Calculated properties

Formula, Space group, Method, Calculated absorption onset energy minus bandgap [eV], Absorption threshold for vertical transitions at α = 10 μm⁻¹ [eV], Direct optical absorption coefficient α at λ = 589 nm [per μm], Maximum theoretical PV efficiency for a 0.5-micrometer-thick absorber (direct absorption only) [%]
triclinic PdSi3P2, P1, r2SCAN shifted to the HSE06 gap, 0.72, 1.44, 41, 4.5